DFT results

At the DFT (PBEsol) level, PtCu3Al8 (C222) (-1% biaxial strain in the (100) plane) shows a lattice constant a of 4.946 Å, a lattice constant b of 8.397 Å, a lattice constant c of 8.507 Å, a density of 5.654 g/cm³, a mean distance to the nearest neighbour of 2.528 Å and a shortest distance from Cu to its first shell of neighbours of 2.473 Å.